formula  space group  system  method  bulk modulus [GPa]
Al4NP3  R3m  -  optB88-vdW  94
strontium calcium lead selenide (SrCa2PbSe4)  P2/m, #10  -  DFT-PBEsol  51
HfAuCuZn intermetallic  F-43m, #216  -  WC  165
orthorhombic PbBr2  -  at a pressure of 4 GPa  DFT-PBEsol  50
tantalum cobalt silicide (Ta8Co3Si)  P422, #89  -  DFT-PBEsol  235
HfScZnGa  F-43m  -  PET-OMAD-S (machine-learned potential)  99
MnFe  P-6m2  -  PET-OMAD-S (machine-learned potential)  279
Ag2AuTlTiS4  P-42m, #111  -  DFT-PBEsol  47